Calculations on half-Heusler ScPdSb ((001) plane strained biaxially by +1.5%, remaining dimensions unchanged) with DFT-LDA yield an E(ε) − E(0) of 7.303 meV/atom and a mean in-plane stress (negative in compression) of 3.736 GPa.

With PET-OMAD-S (machine-learned potential), we obtain for Ta₂TiSi₂C₅ (P3m1) (-1.5% (112̄0) biaxial strain) an E(ε) − E(0) of 6.603 meV/atom and a mean in-plane stress (negative in compression) of -5.709 GPa.

Calculations on Y₂O₂Te (yttrium oxytelluride) (I4/mmm) (-1.6% (110) biaxial strain) with r²SCAN yield an E(ε) − E(0) of 5.897 meV/atom and a mean in-plane stress (negative in compression) of -3.005 GPa.

With DFT-LDA, we obtain for Hf₂SnSe₆ (P3̄m1) (+0.5% (0001) biaxial strain) an E(ε) − E(0) of 0.530 meV/atom and a mean in-plane stress (negative in compression) of 0.712 GPa.

Calculations on rock-salt PbTe (Fm-3m) (+2.25% uniaxial strain along [110]) with r2SCAN+SOC yield an E(ε) − E(0) of 2.465 meV/atom and a uniaxial tensile stress (negative in compression) of 0.986 GPa.

Calculations on Na₂PtI₆ (R3̄) (+1.5% uniaxial deformation along [112̄0]) with PET-OMat-S+D3(BJ) (machine-learned potential) yield an E(ε) − E(0) of 0.425 meV/atom and a uniaxial tensile stress (negative in compression) of 0.282 GPa.

Calculations on CsRb₂MgBr₅ (Immm) (-1.5% (100) biaxial strain) with PET-MAD-S 1.6+D3(BJ) (machine-learned potential) yield an E(ε) − E(0) of 2.229 meV/atom and a mean in-plane stress (negative in compression) of -0.672 GPa.

Calculations on rutile tin dioxide (+0.75% (100) biaxial strain) with GGA-PBEsol yield an E(ε) − E(0) of 1.014 meV/atom and a mean in-plane stress (negative in compression) of 1.913 GPa.

Calculations on SrCaS2 (P4/mmm) (+3% biaxial strain in the (001) plane) with WC yield an E(ε) − E(0) of 16.95 meV/atom and a mean in-plane stress (negative in compression) of 3.560 GPa.

With PET-OMat-S (machine-learned potential), we obtain for HfGeO4 (I41/a) (-1.2% uniaxial strain along [100]) an E(ε) − E(0) of 1.523 meV/atom and a uniaxial tensile stress (negative in compression) of -3.775 GPa.

Calculations on InAl4AsSb4 (R3m) (+0.75% uniaxial strain along [11-20]) with CHGNet 0.3.0 (machine-learned potential) yield an E(ε) − E(0) of 0.067 meV/atom and a uniaxial tensile stress (negative in compression) of 0.109 GPa.

With GGA-PBEsol, we obtain for Cu₂ZnSiS₄ (copper zinc silicon sulfide) (Pc) (-1% uniaxial deformation along [100]) an E(ε) − E(0) of 0.837 meV/atom and a uniaxial tensile stress (negative in compression) of -1.526 GPa.

With GGA-PBEsol, we obtain for MgZn₂SeTe₂ (Imm2) (shear strain of +4.5% between the [100] and [010] directions) an E(ε) − E(0) of 2.107 meV/atom and a τ of 0.546 GPa.

With EAM (force field), we obtain for NiPt2Au9 (C2/m) (+3% biaxial strain in the (001) plane) an E(ε) − E(0) of 16.20 meV/atom and a mean in-plane stress (negative in compression) of 4.873 GPa.

With PET-MAD-S 1.6 (machine-learned potential), we obtain for Sr2MgSb2 (Cmc21) (-2.4% uniaxial strain along [001], other dimensions held) an E(ε) − E(0) of 2.203 meV/atom and a uniaxial tensile stress (negative in compression) of -0.859 GPa.

Calculations on Ge₂N₂O (Cmc2₁) (-2% uniaxial deformation along [010]) with PET-MAD-S 1.6 (machine-learned potential) yield an E(ε) − E(0) of 2.366 meV/atom and a uniaxial tensile stress (negative in compression) of -2.726 GPa.

Calculations on RbScGeCl₆ (P312) (-2.25% (101̄0) biaxial strain) with GGA-PBEsol yield an E(ε) − E(0) of 1.818 meV/atom and a mean in-plane stress (negative in compression) of -0.426 GPa.

Calculations on CsSbCl₆ (cesium hexachloroantimonate) (R3̄) ((0001) plane strained biaxially by +2.4%, remaining dimensions unchanged) with PET-OMat-S (machine-learned potential) yield an E(ε) − E(0) of 0.822 meV/atom and a mean in-plane stress (negative in compression) of 0.166 GPa.

Calculations on Zr₃Co (Cmcm) (shear strain of +1.5% between the [010] and [001] directions) with PET-OMAD-S (machine-learned potential) yield an E(ε) − E(0) of 0.418 meV/atom and a τ of 0.486 GPa.

With r²SCAN, we obtain for Pd₃Si₂ (R3̄m) (+1.2% (0001) biaxial strain) (remark: doubtful) an E(ε) − E(0) of 2.734 meV/atom.

Calculations on zinc-blende beryllium telluride (+1.5% uniaxial deformation along [001]) with r²SCAN yield an E(ε) − E(0) of 1.268 meV/atom and a uniaxial tensile stress (negative in compression) of 1.218 GPa.

With AM05, we obtain for rhombohedral potassium niobate (+1% (112̄0) biaxial strain) an E(ε) − E(0) of 1.488 meV/atom and a mean in-plane stress (negative in compression) of 2.163 GPa.

With r²SCAN, we obtain for B₆Sb₅P (P31m) (shear strain of +1.5% between the [112̄0] and [0001] directions) an E(ε) − E(0) of 1.000 meV/atom and a τ of 1.270 GPa.

Calculations on ordered MgSe₀.₅Te₀.₅ (R3m) (-2.4% (0001) biaxial strain) with r²SCAN yield an E(ε) − E(0) of 8.823 meV/atom and a mean in-plane stress (negative in compression) of -2.010 GPa.

Calculations on Cr2Co (Fd-3m) (-1% biaxial strain in the (111) plane) with r2SCAN+rVV10 yield an E(ε) − E(0) of 3.183 meV/atom and a mean in-plane stress (negative in compression) of -4.590 GPa.

With PET-OMat-S (machine-learned potential), we obtain for Fe₂CoPtNi₂ (P4mm) ((110) plane strained biaxially by -2.4%, remaining dimensions unchanged) an E(ε) − E(0) of 16.38 meV/atom and a mean in-plane stress (negative in compression) of -8.697 GPa.

Calculations on scheelite-type scandium vanadate (+0.75% (001) biaxial strain) with r²SCAN yield an E(ε) − E(0) of 1.267 meV/atom and a mean in-plane stress (negative in compression) of 2.559 GPa.

Calculations on BeAg2SnTe4 (I-42m) (+1.5% shear strain between [100] and [001]) with PET-OMAD-S (machine-learned potential) yield an E(ε) − E(0) of 0.438 meV/atom and a τ of 0.311 GPa.

Calculations on InAl₂NAs₂ (I4̄m2) (+1% (001) biaxial strain) with SCAN+rVV10 yield an E(ε) − E(0) of 1.595 meV/atom and a mean in-plane stress (negative in compression) of 1.425 GPa.

Calculations on alpha-silicon nitride (P31c) (+1.5% (112̄0) biaxial strain) with PET-OMat-S (machine-learned potential) yield an E(ε) − E(0) of 6.544 meV/atom and a mean in-plane stress (negative in compression) of 6.604 GPa.

Calculations on ordered Sn₀.₂₅Si₀.₇₅ (P4̄m2) (+1.5% uniaxial deformation along [100]) with r²SCAN yield an E(ε) − E(0) of 2.201 meV/atom and a uniaxial tensile stress (negative in compression) of 1.989 GPa.

Calculations on Zn₂Ge₂P₂SbAs (P1) (+0.8% (001) biaxial strain) with MACE-MPA-0+D3(BJ) (machine-learned potential) yield an E(ε) − E(0) of 0.653 meV/atom and a mean in-plane stress (negative in compression) of 0.591 GPa.